According to HISS, Pt2WV in C2/m has a volume of 14.4 Å³/atom.
According to PET-OMAD-S (machine-learned potential), AuPt2 in P-3m1 (remark: without LO-TO splitting) has a top optical phonon of 155 cm-1.
At the PBEsol level, LaPdSb in F-43m (remark: without LO-TO splitting) shows a top optical phonon of 149 cm-1.
According to r2SCAN, Sn4SrSe3S2 in Immm has an energy of formation of -0.80 eV/atom.
At the vdW-DF-cx level, ordered LaAg3Al0.5Ga1.5 in P-6m2 shows a density of states within about 0.4 eV of the Fermi level of 0.594 states/eV per atom.
At the HSE06+D3 level, H in P63/mmc shows a calculated smallest direct gap of 10.02 eV. When H2 (solid, P63/mmc) is measured, the optical gap is 10.9 eV (electronic excitation threshold at zero pressure).
According to LDA, 8H-SiC in P63mc (-1.5% uniaxial strain parallel to [1-100]) has a calculated smallest direct gap of 2.765 eV. Experiment gives unstrained SiC (3C, F-43m) a smallest direct gap of 6.0 eV (298 K).
According to PBEsol, NiZnScMg in F-43m has an energy of formation of -0.29 eV/atom.
According to r2SCAN+SOC, HfSi in Fm-3m has an energy of formation of -0.61 eV/atom. Experiment gives HfSi (Pnma) a formation enthalpy of -0.737 eV/atom (298 K, listed as formation energy).
According to HSE06, ZrV2N in P4/nmm has a volume of 12.8 Å³/atom.
At the r2SCAN level, Ga2CuAuTeSe3 in Cm shows an energy of formation of -0.40 eV/atom.
According to r2SCAN+D4, ordered Cs0.5K0.25Rb0.25CaSb in I4mm (uniaxial strain ∥ [100]: -1.5%, transverse dimensions constant) has a mean electronic relative permittivity of 5.509 and a long-wavelength refractive index (mean over directions) of 2.347.
According to AM05, Nb2VCN2 in Amm2 has a density of states within about 0.4 eV of the Fermi level of 0.475 states/eV per atom.
At the MS2 level, Al2CaO4 in P6322 shows a hole mass (harmonic mean over directions) of 2.058 m_e.
At the MACE-MPA-0+D3(BJ) (machine-learned potential) level, BiAuSr2O6 in C2/m shows a lowest optical phonon at the zone centre (negative if imaginary) of 73.24 cm⁻¹.
According to PET-OMAD-S (machine-learned potential), In6P4AsSb in P3m1 (remark: without LO-TO splitting) has a top optical phonon of 317 cm-1.